At the PBEsol level, PbSiGe2 (#160) shows a density of states within about 0.2 eV of the Fermi level of 0.138 states/eV per atom.
According to optB88-vdW, a two-dimensional crystal of SnPtSe4 (biaxially strained in plane by +2.25%) has an electron affinity of 4.91 eV.
At the r2SCAN level, HfTiSe4 (R-3m) (at 6 GPa) shows a volume of 19.5 Å³ per atom.
According to rev-vdW-DF2, NbWS4 (Cm) (on the lattice of NbWSe4) has a mean distance to the nearest neighbour of 2.455 Å and a mean distance from the S site to its 3 nearest neighbours of 2.477 Å.
According to PBEsol, HgGeSeTe (#123) has a volume of 24.6 Å³ per atom.
According to HSE06, 1T-PtS2 (P-3m1) (on the lattice of PtSe2) has a calculated band gap of 0.66 eV. In the lab, unstrained PtS2 (P-3m1) shows a band gap of 0.95 eV (layer-type structure).
At the GW (G₀W₀@PBE) level, Ge2SbBiTe5 (#156) shows a calculated smallest direct gap of 0.554 eV.
According to PBE, ScZnTlC2 (#115) (under an applied pressure of 15 GPa) has a change in volume of -15.76 %.